First-principles data

| compound | symmetry | functional | result |
|---|---|---|---|
| niobium indium carbide MAX phase | - | r2SCAN+rVV10 | formation energy -0.54 eV/atom |
| O$_{56}$PdS$_8$Te$_{15}$ | #1 | r2SCAN+rVV10 | volume 14.1 Å³/atom |